- Ru (space group Fm-3m), four-layer ABAB-stacked (hexagonal) inclusion on (111), for the two interfaces together: DFT-r2SCAN (remark: not checked against measurements) fault energy per unit area -1169 mJ/m², unrelaxed fault energy -1025 mJ/m²